- TiMo5PtAl (Pmm2): MACE-MPA-0 (machine-learned potential) G_VRH 92.74 GPa, Hill-averaged Young's modulus 245.4 GPa, VRH Poisson's ratio 0.323, polycrystalline longitudinal sound velocity 5.982 km/s, transverse sound velocity v_t of the polycrystalline aggregate 3.057 km/s, Debye temperature Θ_D from the average sound velocity 407.4 K
- W2AlInO8 (Cm): PET-OMat-S (machine-learned potential) (remark: doubtful) G_VRH 94.36 GPa, Hill-averaged Young's modulus 244.2 GPa, maximum zone-centre phonon frequency ω_max of the modelled cell 793.5 cm^-1, WAlO4–WInO4 mixing energy (C2/m endmembers as reference) 8.132 meV/atom, VRH Poisson's ratio 0.294, polycrystalline longitudinal sound velocity 6.505 km/s
- Sc3ZnS (Cmcm): PET-MAD-S 1.6 (machine-learned potential) G_VRH 37.29 GPa, Hill-averaged Young's modulus 95.10 GPa, VRH Poisson's ratio 0.275, polycrystalline longitudinal sound velocity 5.629 km/s, transverse sound velocity v_t of the polycrystalline aggregate 3.135 km/s, Debye temperature Θ_D from the average sound velocity 380.8 K
- YSc3Ru6Ni2 (R3m): MACE-MPA-0 (machine-learned potential) G_VRH 49.82 GPa, Hill-averaged Young's modulus 135.7 GPa, maximum zone-centre phonon frequency ω_max of the modelled cell 286.4 cm^-1, Sc2Ru3Ni–Y2Ru3Ni mixing energy (R-3m endmembers as reference) 4.541 meV/atom, VRH Poisson's ratio 0.362, polycrystalline longitudinal sound velocity 5.357 km/s
- Co2Pt3Ni (P-3m1): EAM (force field) G_VRH 63.60 GPa, Hill-averaged Young's modulus 174.2 GPa, c11 327.1 GPa, c12 183.0 GPa, c13 162.4 GPa, c33 334.2 GPa
- YCuSTe (P2_1/c): GGA-PBEsol G_VRH 35.09 GPa, Hill-averaged Young's modulus 90.84 GPa, VRH Poisson's ratio 0.295, polycrystalline longitudinal sound velocity 4.392 km/s, transverse sound velocity v_t of the polycrystalline aggregate 2.370 km/s, Debye temperature Θ_D from the average sound velocity 286.7 K
- FeCo4Ni4 (I4/mmm): PET-OMat-S (machine-learned potential) G_VRH 86.36 GPa, Hill-averaged Young's modulus 223.7 GPa, c11 332.7 GPa, c12 64.69 GPa, c13 150.9 GPa, c33 237.9 GPa
- ordered CdS0.25Se0.75 (Amm2): MACE-MPA-0 (machine-learned potential) G_VRH 13.03 GPa, Hill-averaged Young's modulus 35.36 GPa, VRH Poisson's ratio 0.357, polycrystalline longitudinal sound velocity 3.390 km/s, transverse sound velocity v_t of the polycrystalline aggregate 1.598 km/s, Debye temperature Θ_D from the average sound velocity 173.8 K
- ordered Ba0.5Sr0.5Ge2Sb2 (P2/m): SevenNet-0 (machine-learned potential) G_VRH 8.88 GPa, Hill-averaged Young's modulus 24.04 GPa, maximum zone-centre phonon frequency ω_max of the modelled cell 137.6 cm^-1, SrGe2Sb2–BaGe2Sb2 mixing energy (R-3m endmembers as reference) 1.150 meV/atom, VRH Poisson's ratio 0.353, polycrystalline longitudinal sound velocity 2.684 km/s
- Ta4Ga2C (Pbam): MACE-MPA-0 (machine-learned potential) G_VRH 73.74 GPa, Hill-averaged Young's modulus 193.6 GPa, VRH Poisson's ratio 0.313, polycrystalline longitudinal sound velocity 4.537 km/s, transverse sound velocity v_t of the polycrystalline aggregate 2.369 km/s, Debye temperature Θ_D from the average sound velocity 314.4 K
- TaMo2Si6 (C2/m): MACE-MPA-0 (machine-learned potential) G_VRH 158.2 GPa, Hill-averaged Young's modulus 387.6 GPa, VRH Poisson's ratio 0.225, polycrystalline longitudinal sound velocity 7.859 km/s, transverse sound velocity v_t of the polycrystalline aggregate 4.681 km/s, Debye temperature Θ_D from the average sound velocity 642.7 K
- YAgCuIn (F-43m): PET-OMat-S (machine-learned potential) G_VRH 26.83 GPa, Hill-averaged Young's modulus 72.12 GPa, c11 99.16 GPa, c12 65.86 GPa, c44 36.95 GPa, VRH Poisson's ratio 0.344
- ordered SrCaSi0.5Ge0.5 (Imma): r²SCAN (remark: doubtful: the result may have an error that comes from the set-up or the analysis) G_VRH 21.28 GPa, Hill-averaged Young's modulus 52.85 GPa
- ScFe2CP (Cmcm): PET-OMat-S (machine-learned potential) G_VRH 101.0 GPa, Hill-averaged Young's modulus 260.6 GPa, VRH Poisson's ratio 0.290, polycrystalline longitudinal sound velocity 7.771 km/s, transverse sound velocity v_t of the polycrystalline aggregate 4.227 km/s, Debye temperature Θ_D from the average sound velocity 617.9 K
- PbCdSnS3 (P3m1): PET-OMat-S (machine-learned potential) G_VRH 20.34 GPa, Hill-averaged Young's modulus 54.57 GPa, c11 80.53 GPa, c12 45.17 GPa, c13 45.04 GPa, c33 83.80 GPa
- Ga2BiSbO8 (Cmmm): GGA-PBEsol G_VRH 85.86 GPa, Hill-averaged Young's modulus 222.2 GPa, VRH Poisson's ratio 0.294, polycrystalline longitudinal sound velocity 6.347 km/s, transverse sound velocity v_t of the polycrystalline aggregate 3.430 km/s, Debye temperature Θ_D from the average sound velocity 507.3 K
- Zn2ZrTi2SnO10 (Cm): SevenNet-0 (machine-learned potential) G_VRH 44.38 GPa, Hill-averaged Young's modulus 121.0 GPa, maximum zone-centre phonon frequency ω_max of the modelled cell 727.4 cm^-1, Zn2ZrTi3O10–Zn2ZrSn3O10 mixing energy (Cm endmembers as reference) 16.24 meV/atom, VRH Poisson's ratio 0.363, polycrystalline longitudinal sound velocity 6.542 km/s
- La4PtPd3 (Pmm2): PET-MAD-S 1.6 (machine-learned potential) G_VRH 14.39 GPa, Hill-averaged Young's modulus 39.91 GPa, VRH Poisson's ratio 0.387
- ordered Mn2CoSi0.75Ge0.25 (P-43m): PET-OMat-S (machine-learned potential) G_VRH 108.0 GPa, Hill-averaged Young's modulus 274.5 GPa, maximum zone-centre phonon frequency ω_max of the modelled cell 346.1 cm^-1, Mn2CoGe–Mn2CoSi mixing energy (F-43m endmembers as reference) 3.353 meV/atom, VRH Poisson's ratio 0.271, polycrystalline longitudinal sound velocity 6.715 km/s
- Ta3WN4 (C2): MACE-MPA-0 (machine-learned potential) G_VRH 122.0 GPa, Hill-averaged Young's modulus 324.2 GPa, maximum zone-centre phonon frequency ω_max of the modelled cell 432.1 cm^-1, WN–TaN mixing energy (I41md endmembers as reference) -13.68 meV/atom, VRH Poisson's ratio 0.328, polycrystalline longitudinal sound velocity 5.600 km/s
- Sb4S3SeTe2 (R3m): MACE-MPA-0+D3(BJ) (machine-learned potential) G_VRH 16.46 GPa, Hill-averaged Young's modulus 42.58 GPa, c11 70.86 GPa, c12 28.84 GPa, c13 25.76 GPa, c33 33.10 GPa
- HfTa2WC4 (P2/m): MACE-MPA-0 (machine-learned potential) G_VRH 201.1 GPa, Hill-averaged Young's modulus 508.1 GPa, maximum zone-centre phonon frequency ω_max of the modelled cell 688.5 cm^-1, VRH Poisson's ratio 0.264, polycrystalline longitudinal sound velocity 6.627 km/s, transverse sound velocity v_t of the polycrystalline aggregate 3.755 km/s
- Y2Zn8InGa (Immm): PET-OMAD-S (machine-learned potential) G_VRH 40.05 GPa, Hill-averaged Young's modulus 103.1 GPa, maximum zone-centre phonon frequency ω_max of the modelled cell 263.4 cm^-1, YZn4Ga–YZn4In mixing energy (Cmmm endmembers as reference) 1.911 meV/atom, VRH Poisson's ratio 0.287, polycrystalline longitudinal sound velocity 4.345 km/s
- KNaTc2Cl12 (R-3m): PET-MAD-S 1.6 (machine-learned potential) G_VRH 2.29 GPa, Hill-averaged Young's modulus 6.51 GPa, c11 17.63 GPa, c12 9.32 GPa, c13 10.05 GPa, c33 30.32 GPa